We ran DFT-r2SCAN on an In atom (bonded to 5 O; 3.39 Å from the defect) at interstitial H (charge -1; as H on metal; nearest metals In at 1.9 Å, Zn at 2.0 Å, In at 2.2 Å, In at 3.0 Å and In at 3.4 Å) in a-In-Zn-O (cation ratio In:Zn = 1:1) (remark: not checked against measurements; a learned potential made the glass; usually not the lowest form at this charge; includes a lasting rearrangement of the glass; without the cell's charged background, about 0.2 eV higher per unit of positive charge; with the core hole its sign may differ) and found that its In 1s binding energy shift in the initial-state approximation, relative to the In mean in the pristine film is -0.35 eV and its In 1s binding energy shift without final-state effects, relative to the same atom in the absence of the defect is -0.26 eV.

When an O dangling bond (backed by one Si) near the interface of SiO2 on the polar faces of 4H-SiC (3.3 Å into the amorphous SiO2 from interface 1, the Si face, (0001), of 4H-SiC against SiO2, total charge +1, reaction: among the atoms of O-H + H on an anion, a step that breaks Si-C, O-H and O-H and forms C-H and O-H) is calculated with HISS (remark: one path at one site in one model; an end point may not be fully relaxed; the same calculation in HSE06 missed its lab check), the initial-state total energy relative to the neutral dangling bond plus H₂ in the gas phase plus a hole at the 4H-SiC valence-band top is -4.84 eV and the reaction energy to the final state, referenced to neutral DB + free H₂ molecule + h⁺ at E_V of 4H-SiC is -5.89 eV.